| Crystal | System | Theory | Remark | Density of states at the Fermi level in cation plane 13 [per eV per cation] | Density of states at the Fermi level in cation plane 14 [per eV per cation] | Density of states at the Fermi level in cation plane 15 [per eV per cation] | Density of states at the Fermi level in cation plane 16 [per eV per cation] | Density of states at the Fermi level in cation plane 17 [per eV per cation] |
|---|---|---|---|---|---|---|---|---|
| a shorted capacitor of tetragonal (P4mm) BaTiO3 (001) between SrO-ended SrRuO3(001) electrodes | 17 cation planes thick, ending in TiO2, cubic perovskite SrRuO3 strained to fit the film, abrupt single-domain model, with Hf in place of all the outermost cations at its top interface, polarized toward the top interface, planes counted from the interface that the polarization points away from | r2SCAN+rVV10 | not checked against measurements | 6.4e-05 | 9.4e-06 | 0.0010 | 0.00064 | 0.016 |